DFT results

hybrid DFT (HSE06) run on O2 at the Se site of a free-standing CdI2-type (1T) HfSe2 monolayer (remark: a shallow level, mostly set by the cell's size; depends on the cell's size; one charge is never the lowest in HSE06 (negative U); such values missed their lab check) finished: transition level above valence band (-1/-2) = 0.51 eV, transition level below conduction band (-1/-2) = 0.85 eV, transition level relative to the vacuum level (-1/-2) = -5.63 eV
DD-r²SCAN run on 2H-AlN, substitutional Y impurity at the Al site paired with an Al-site vacancy (YAl–VAl), total magnetic moment 1 μB for q = -2 and 0 μB for q = -3, metastable configuration at q = -3 (remark: from an extrapolated curve; such barriers missed their lab check, and real ones can be far lower) finished: classical capture barrier from the configuration-coordinate curves (hole capture at charge -3) = 2.07 eV